Calculated properties

## Sc2Ba2O5 in C2/m
hybrid DFT (HSE06) results
softest optical mode frequency at q = 0 (negative if unstable): 83.01 cm^-1

## Zn5HgS4Te2 in R3
DFT (r2SCAN) results
formation energy: -0.7 eV atom⁻¹